We ran optB88-vdW//rev-vdW-DF2 on the cleavage of CH3CHCH2NCH3* into CH3CHCHNCH3* and H* on the Al/Cu-terminated (101) surface of θ-phase CuAl2 (remark: the same calculation in rev-vdW-DF2 missed its lab check; the surface itself rearranges) and found that its activation energy from the adsorbed reactant is 1.10 eV.
When a Co-on-W substitution in W2N (I41/amd) is calculated with r²SCAN, the Bader charge on Co is 0.23 e, the local magnetic moment on Co is 1.80 μ_B, the relaxation volume is 0.4 Å^3, the minimum Co-N distance is 2.12 Å and the minimum Co-W distance is 2.62 Å.